Computed values

Co₂MgMn (P4/mmm), (001) biaxial strain, ε_∥ = -2.25%, ε_⊥ = 0 by HSE06 (remark: doubtful: it relaxed to a cell whose proportions differ from the given one's by over 8%) => wavenumber of the lowest-lying optical phonon at the Brillouin zone centre (negative if imaginary) 125.8 cm-1